First-principles data

DFT (r2SCAN) gives Mg3Sc6O (R-3m) a degree of elongation of the equilibrium particle shape of 1.03, a particle flatness (Wulff model) of 1, a surface area fraction of the dominant form on the equilibrium crystal shape of 44 %, a ⟨γ⟩_Wulff of 1.007 J m⁻², a 5 nm particle formation energy of -0.425 eV per atom and a Wulff shape sphericity Ψ of 0.94.
DFT (r2SCAN) predicts that Ga2NiY(021) (Cmcm) (no spin) has a work function of 3.58 eV.